Computed values

Fe2Te3Se in Pm, Mn substituting for Fe (next to 2 Se and 4 Te), 1 in 8 | r2SCAN meta-GGA (remark: doubtful: the moment doesn't fit the electron count, so bands are partly filled on this k-mesh) | cell spin magnetic moment: 1.14 μB | maximum site-projected spin moment: 2.429 μB
NaCl-type SrO, bismuth atom occupying a strontium lattice site (Bi_Sr), 1 out of 16 | DD-r2SCANH (remark: doubtful) | cell spin magnetic moment: 0.250 μB | maximum site-projected spin moment: 0.072 μB
Ni, substitutional hafnium atom (Hf_Ni), 1 out of 27 | DFT (PBEsol) (remark: doubtful) | cell spin magnetic moment: 12.71 μB
Ag₂Cr₃TaS₈ in P2/m, neutral hydrogen interstitial (Hᵢ), supercell size: 28 atoms | r2SCAN meta-GGA (remark: not the ground state) | cell spin magnetic moment: 19 μB | maximum site-projected spin moment: 2.892 μB
Na₂Li₂ZrO₄ in C2/m, neutral lithium self-interstitial (Liᵢ), supercell size: 27 atoms | r2SCAN meta-GGA (remark: doubtful: two programs disagree under PBEsol) | cell spin magnetic moment: 1 μB
Zn₄S₃Te in R3m, neutral zinc vacancy (V_Zn) (site 4 of 4), supercell size: 32 atoms | SCAN+rVV10 (remark: doubtful) | cell spin magnetic moment: 0.229 μB | maximum site-projected spin moment: 0.080 μB
orthorhombic BaSi₂, rhenium atom occupying a silicon lattice site (Re_Si) (site 2 of 3), 1 out of 16 | revTPSS | cell spin magnetic moment: 1.034 μB | maximum site-projected spin moment: 0.646 μB
triclinic CuWO₄, iron atom occupying a copper lattice site (Fe_Cu), 1 out of 4 | r2SCAN+rVV10 (remark: not the ground state) | cell spin magnetic moment: 7 μB | maximum site-projected spin moment: 3.970 μB
In₂Al₅As₅Sb₂ in Cm, neutral antimony vacancy (V_Sb) (site 2 of 2), supercell size: 42 atoms | r2SCAN meta-GGA (remark: doubtful) | cell spin magnetic moment: 1 μB
YLuO₃ in R3̄, strontium atom occupying an yttrium lattice site (Sr_Y), 1 out of 6 | r2SCAN+D3(BJ) | cell spin magnetic moment: 1 μB | maximum site-projected spin moment: 0.148 μB
GaAlB₂N₄ in P3m1, lead atom occupying a gallium lattice site (Pb_Ga) (site 2 of 2), 25% Pb doping | LAK (remark: doubtful) | cell spin magnetic moment: 0.445 μB | maximum site-projected spin moment: 0.135 μB
GeSi₅ in R3, neutral germanium vacancy (V_Ge) (site 1 of 2), supercell size: 48 atoms | DD-r2SCANH (remark: doubtful: a hybrid seldom loses a moment, so this one has probably kept a false state from its start) | cell spin magnetic moment: 0.000 μB | maximum site-projected spin moment: 0.000 μB
Mg₂FeO₄ in I4₁/amd, cobalt atom occupying a magnesium lattice site (Co_Mg), 1 out of 8 | HSE06 hybrid DFT (remark: doubtful) | cell spin magnetic moment: 17 μB | maximum site-projected spin moment: 3.981 μB
V₂Si₂O₇ in C2/m, boron atom occupying a silicon lattice site (B_Si), 1 out of 6 | r2SCAN meta-GGA | cell spin magnetic moment: 11 μB | maximum site-projected spin moment: 1.592 μB
SrIn₂O₄ in Fd3̄m, nitrogen atom occupying an oxygen lattice site (N_O), 1 out of 16 | AM05 | cell spin magnetic moment: 0.999 μB | maximum site-projected spin moment: 0.523 μB
Al2S3 in I41md, Sb substituting for S (3-fold site), 1 in 24 | r2SCAN meta-GGA | cell spin magnetic moment: 1 μB | maximum site-projected spin moment: 0.319 μB
Mg₃CdZn₃O₇ in Cm, neutral magnesium vacancy (V_Mg) (site 1 of 3), supercell size: 28 atoms | DFT (PBEsol) (remark: doubtful: the run may have ended in a false, metastable or unconverged electronic or spin state) | cell spin magnetic moment: 2 μB
Sr₂CuF₆ in Cmce, aluminum atom occupying a copper lattice site (Al_Cu), 1 out of 4 | r2SCAN meta-GGA | cell spin magnetic moment: 2 μB | maximum site-projected spin moment: 0.765 μB
chalcopyrite CuBS₂, rhenium atom occupying a copper lattice site (Re_Cu), 1 out of 8 | DFT-LDA (remark: doubtful: the moment doesn't fit the electron count, so bands are partly filled on this k-mesh) | cell spin magnetic moment: 0.666 μB | maximum site-projected spin moment: 0.344 μB
L12 VPd₃, molybdenum atom occupying a vanadium lattice site (Mo_V), 25% Mo doping | WC | cell spin magnetic moment: 5.584 μB | maximum site-projected spin moment: 1.556 μB
Mg₃Nb₆O₁₁ in P3̄m1, cobalt atom occupying a niobium lattice site (Co_Nb), 1 out of 12 | r2SCAN+rVV10 | cell spin magnetic moment: 2 μB | maximum site-projected spin moment: 2.055 μB
FeIr₃ in Pm3̄m, magnesium atom occupying an iron lattice site (Mg_Fe), 1 out of 8 | AM05 (remark: doubtful) | cell spin magnetic moment: 16.09 μB
reidite (ZrSiO₄), gold atom occupying a zirconium lattice site (Au_Zr), 25% Au doping | r2SCAN meta-GGA | cell spin magnetic moment: 1 μB | maximum site-projected spin moment: 0.408 μB
Mg₂Cd₅Te₇ in R3m, antimony atom occupying a tellurium lattice site (Sb_Te) (site 6 of 7), 1 out of 21 | DFT (PBEsol) (remark: doubtful: the moment doesn't fit the electron count, so bands are partly filled on this k-mesh) | cell spin magnetic moment: 0.541 μB | maximum site-projected spin moment: 0.089 μB
LaAuS2 in Pc, As substituting for S (next to 2 Au), 1 in 16 | optB88-vdW | cell spin magnetic moment: 1 μB
LiMnPO₄ in Cmcm, neutral oxygen vacancy (V_O) (3-fold site), supercell size: 28 atoms | r2SCAN+rVV10 (remark: not the ground state) | cell spin magnetic moment: 20 μB | maximum site-projected spin moment: 4.392 μB
YRhF6 in R-3, neutral Rh vacancy, 32-atom cell | r2SCAN meta-GGA | cell spin magnetic moment: 3 μB | maximum site-projected spin moment: 0.576 μB
NaMn₃O₆ in C2/m, sulfur atom occupying an oxygen lattice site (S_O) (site 1 of 2), 1 out of 18 | revPBE0 | cell spin magnetic moment: 24 μB | maximum site-projected spin moment: 2.899 μB
ZrTeS₄, antimony atom occupying a sulfur lattice site (Sb_S) (next to 2 Te and 1 Zr) in a sheet, 1 out of 48 | DFT-LDA | cell spin magnetic moment: 1 μB | maximum site-projected spin moment: 0.492 μB
chalcopyrite CuAlS₂, molybdenum atom occupying an aluminum lattice site (Mo_Al), 1 out of 8 | r2SCAN meta-GGA | cell spin magnetic moment: 1 μB | maximum site-projected spin moment: 0.668 μB
spinel Ni₂GeO₄, aluminum atom occupying a nickel lattice site (Al_Ni), 1 out of 8 | PBEsol+SOC | cell spin magnetic moment: 13.02 μB | maximum site-projected spin moment: 1.501 μB | maximum absolute site-resolved orbital moment m_orb: 0.140 μB
YFe2O4 in P2/m, Co substituting for Fe, 1 in 8 | r2SCAN+rVV10 | cell spin magnetic moment: 1 μB | maximum site-projected spin moment: 3.842 μB